[r2SCAN+rVV10] trigonal Mo2SSe3 [P3m1, trigonal], neutral V_{Mo} center, site 1b at 1/3 2/3 0.49, Mo-rich: formation enthalpy = 6.12 eV
[r2SCAN meta-GGA] hexagonal GaNTi2 [P63/mmc, hexagonal], (10-10) face, outermost layer half a layer of N, subsurface Ti2Ga: work function φ = 4.35 eV
[r2SCAN meta-GGA] Mn2Al3 [P4132], dilute Cu solute (remark: it replaces Al; with a chemical potential of -0.16 eV for the replaced atom): heat of solution with respect to the pure elemental solute = -0.18 eV
[r2SCAN+rVV10] monoclinic niobium(IV) telluride [C2/m, monoclinic], neutral V_{Te} center, site 4i at 0.3 0 0.38, Te-rich: formation enthalpy = 2.21 eV
[r2SCAN meta-GGA] SrHf4(AsO4)6 [R-3], (0001) surface, ending in Hf over 3 O: empty surface state depth below EC = 0.40 eV, direction-averaged surface stress (tensile positive) = 1.5 N/m
[r2SCAN with HSE06 band edges] orthorhombic tin(II) oxide carbodiimide [Pccn, orthorhombic], N_{O} center (remark: further charges may be stable): ε(0/-1) − Ev = 0.14 eV, Ec − ε(0/-1) = 1.86 eV
[r2SCAN with HSE06 band edges] monoclinic cadmium tetraphosphide [P21/c, monoclinic], Se_{P} center, site 4e at 0.26 0.21 0.75 (remark: further charges may be stable): ε(+1/-1) − Ev = 0.70 eV, Ec − ε(+1/-1) = 0.32 eV
[r2SCAN with HSE06 band edges] monoclinic silicon(IV) oxide [Cc, monoclinic], Al_{Si} center, site 4a at 0 0.13 0 (remark: further charges may be stable): FWHM at room temperature of the luminescence from electron capture by a centre of charge 0 = 0.87 eV
[HSE06 hybrid DFT] zinc blende GeSi, (V_{Si}–B_{Ge}) defect complex, an ordered alloy (remark: another spin is within 0.1 eV): defect magnetic moment μ in the q = -1 state = 2 μB
[r2SCAN with HSE06 band edges] pyrochlore thulium dititanate, Mg_{Tm} center: number of unpaired non-4f electrons (q = +2) = 1, number of unpaired non-4f electrons (q = +1) = 0.00, number of unpaired non-4f electrons (q = -1) = 0.00
[r2SCAN meta-GGA] hexagonal N7Si4SrY [P63mc, hexagonal], (11-20) face, outermost layer N (out of SiN2), subsurface SiN (out of SiN2) and SrYSi2N3: outward relaxation of surface N atoms relative to the slab center = -0.09 Å
[r2SCAN+rVV10 with HSE06 band edges] Cu2CdSnTe3S [Cm], Sn vacancy, in the growth that favours it most: defect formation energy of the +2 charge state for EF at the valence band edge = 1.77 eV, defect formation energy of the -3 charge state for EF at the valence band edge = 3.99 eV
[r2SCAN with HSE06 band edges] monoclinic Cu2In2S3Se [C2, monoclinic], F_{S} center, site 4c at 0.25 0.74 0.72, in the growth that favours it most (remark: further charges may be stable): defect formation energy of the +1 charge state for EF at the valence band edge = 0.39 eV, defect formation energy of the -1 charge state for EF at the valence band edge = 2.35 eV
[HSE06 hybrid DFT] β-Si3N4 [P63/m], B on Si's site next to Ge on Si's site (remark: some electrons of B_Si–Ge_Si(-3) may be the host's own): ε(-1/-3) − Ev = 5.18 eV, Ec − ε(-1/-3) = 0.60 eV
[HSE06 hybrid DFT] orthorhombic MgSiSr [Pnma, orthorhombic], (001) face, outermost layer Sr, subsurface Si, from the bulk band edges: IP = 2.19 eV
[HSE06 hybrid DFT] triclinic Sn2H3CPO3Cl2 [P-1, triclinic], (001) face, outermost layer Sn, subsurface Cl, from the bulk band edges: IP = 6.43 eV
[r2SCAN meta-GGA] hexagonal tungsten(IV) selenide [P63/mmc, hexagonal], interstitial Ge (Ge_{i}) diffusion, bulk 2H, 2+ charge state (remark: r2SCAN's barrier changed by -0.14 eV from the smaller supercell to the larger, so it may not be converged in the cell's size): migration barrier in the (0 0 1) plane = 1.12 eV, upper limit of the migration energy for three-dimensional diffusion = 3.85 eV
[r2SCAN meta-GGA] gallium mononitride, interstitial Sn (Sn_{i}) diffusion, wurtzite, 2+ charge state (remark: this method missed its lab check): migration barrier in the (0 0 1) plane = 1.33 eV
[r2SCAN+rVV10] cubic thorium monoarsenide [Fm-3m, cubic], (111) face, outermost layer half a layer of Th, subsurface As: work function φ = 2.90 eV
[r2SCAN with HSE06 band edges] tetragonal O8SrTe3 [P42/m, tetragonal], C_{O} center, site 8k at 0.19 0.59 0.19 (remark: further charges may be stable): zero-phonon transition energy for hole capture by the q = +1 defect = 2.20 eV, relaxation energy E_rel (hole capture, initial charge +1) = 0.87 eV, PL band maximum ħω_max for radiative capture of a VBM hole in charge state +1 = 1.32 eV, emission FWHM at room temperature for hole capture in charge state +1 = 0.67 eV
[r2SCAN meta-GGA] LaCuS2 [P21/c], (001) surface, ending in half a plane of S over Cu: direction-averaged surface stress (tensile positive) = -0.1 N/m
[r2SCAN meta-GGA] orthorhombic Ge3Rh5 [Pbam, orthorhombic], (010) face, outermost layer RhGe, subsurface Rh and, on the other side, outermost layer Rh, subsurface Ge: averaged surface energy E_surf = 1.77 J/m2, average of the principal surface stresses (mean of both faces, tension positive) = 2.2 N/m
[r2SCAN meta-GGA] PrRhSi2 [Cmcm], (010) surface, ending in Si over Pr: direction-averaged surface stress (tensile positive) = 0.1 N/m
[r2SCAN with HSE06 band edges] triclinic P10Si7Sr [P1, triclinic], La_{Sr} center, in the growth that favours it most: ΔHf (EF = E_VBM + Eg/2) = 0.23 eV
[r2SCAN meta-GGA] tetragonal CoZr2 [I4/mcm, tetragonal], (211) face, outermost layer Co, subsurface Zr: γ_surf = 1.86 J/m2
[r2SCAN with HSE06 band edges] Ba2WO3F4 [Cc], La on Ba's site, site 4a at 0 0.12 0 (remark: further charges may be stable): ε(+1/0) − Ev = 4.28 eV, Ec − ε(+1/0) = 1.02 eV
[r2SCAN with HSE06 band edges] In2GeS4 [Pnma], Mg on In's site, site 4c at 0.12 0.25 0.64, in the growth that favours it most (remark: further charges may be stable): defect formation energy of the +1 charge state for EF at the valence band edge = 0.82 eV, defect formation energy of the -1 charge state for EF at the valence band edge = 1.03 eV
[r2SCAN+U+rVV10] V3SeBr7 [Cm]: exfoliation energy normalised by in-plane area = 14.6 meV Å⁻², energy of exfoliation = 63 meV per atom, work function difference ΔΦ between the two faces of the monolayer = 0.18 eV, net magnetisation M of the isolated layer = 6 μB per formula unit, monolayer thickness excluding van der Waals radii = 2.95 Å
[r2SCAN meta-GGA] Ba5ZrN4F2 [Amm2], (100) surface, ending in half a plane of BaF2 over Ba2N: γ_surf = 0.55 J/m2
[r2SCAN meta-GGA] cubic CCo3Ta3 [Fd-3m, cubic], Co_Ta–Ta_Co double antisite, charge: 0: defect formation energy E_form of a closely spaced antisite pair = 1.18 eV
[r2SCAN meta-GGA] GdAl [Pbcm], (100) surface, ending in Al over Gd: local moment on the gadolinium atoms nearest the surface = 7.37 μB
[r2SCAN meta-GGA] monoclinic TiW [P21/m, monoclinic], (001) face, outermost layer Ti3W, subsurface 4 W: direction-averaged surface stress (tensile positive) = 1.1 N/m